| Formula | System | Functional | Effective coordination number of niobium | Mean bond length of niobium atoms [Å] | Effective coordination number of hafnium | Mean bond length of hafnium atoms [Å] | Effective coordination number of strontium | Mean bond length of strontium atoms [Å] |
|---|---|---|---|---|---|---|---|---|
| Sr-Nb co-doped Pbcn HfO2 (6.25 cat.% Sr, 12.5 cat.% Nb) | σ = 0, single SQS configuration, Hf26Nb4Sr2O64 | r2SCAN+rVV10 | 5.5 | 1.984 | 5.8 | 2.085 | 6.7 | 2.438 |